Computed values

* Ag$_{3}$Sn$_{2}$Si$_{3}$P$_{6}$ (#217), Pd$_{Ag}$: the study of a defect (r2SCAN+rVV10, against HSE06's band edges) defect formation energy at mid-gap under the most favorable growth conditions -0.19 eV
* Heusler Ni2MnSn (Fm-3m), (111) surface: r2SCAN surface energy 1.67 J m⁻²